Zr6MoAg [C2/m] by HSE06 (remark: doubtful: it includes the strain energy of another functional's geometry) => formation energy 0.04 eV per atom
Rh2BaGeP, slab model of the (100) surface, about 8 Å thick, with ruthenium in place of the outermost rhodium by r²SCAN => density of states within about 0.2 eV of the Fermi level 0.490 states/eV per atom
GaCu3Ca2 [P63/mmc], neutral vacant Ca site, 36 atoms/cell by r²SCAN => density of states within about 0.4 eV of the Fermi level 0.440 states/eV per atom
Al8P5Bi3 [Pm] by r²SCAN (remark: doubtful: the gap is so narrow that the bands may be inverted) => hole mass (harmonic mean over directions) 0.249 m_e
La3Bi7 [Cmmm], (100) surface, 9.7 Å film by HSE06 => density of states within about 0.2 eV of the Fermi level 0.401 states/eV per atom
Co4Fe(110) [I4/m], 13.2 Å thick layer by r2SCAN+rVV10 => calculated band gap 0.00 eV
Co [Fm-3m], substitutional Ca impurity, 1 out of 27 by r²SCAN => density of states within about 0.4 eV of the Fermi level 0.730 states/eV per atom, spin polarisation near the Fermi level -65.25 %, largest spin moment on one atom 1.962 μB
CuPS [Pnma] by HSE06 => density of states within about 0.4 eV of the Fermi level 0.016 states/eV per atom
AlCu5(10-10) [P-62m], 15.3 Å thick layer by PBEsol => work function 4.49 eV
Nb2Ca2O7(110) [C2/m], 5.5 Å thick layer by HSE06 => mean distance to the nearest neighbour 1.912 Å, distance between the film's outermost nuclei 4.540 Å, shortest distance between two atoms 1.811 Å
AlHg2CuS4 [I-4] by LDA (remark: doubtful: the gap is so narrow that the bands may be inverted) => hole mass (harmonic mean over directions) 0.168 m_e
BaFe2Al9 [P6/mmm], neutral B interstitial, 24-atom cell, from the pure elements by PBEsol => formation energy 0.94 eV
Ga2InB2P5(11-20) [R3m], 5.4 Å thick layer by HSE06 (remark: doubtful: the cells may differ in a second way, such as a distortion that only some of them made, so their differences needn't come from the stated change) => calculated smallest direct gap 0.666 eV
Mo6SrPS7 [P1], close dopant pair by LDA (remark: doubtful: the cells may differ in a second way, such as a distortion that only some of them made, so their differences needn't come from the stated change) => density of states within about 0.4 eV of the Fermi level 0.421 states/eV per atom
AuBa2S3 [C2/m], substitutional Bi on the Au site, 1 out of 5 by r²SCAN => density of states within about 0.4 eV of the Fermi level 0.108 states/eV per atom
ordered Mg0.5Cd0.5S [Pmc21], neutral Mg on the Cd site, 32-atom simulation cell, with respect to the elemental phases by PBEsol => formation energy -1.56 eV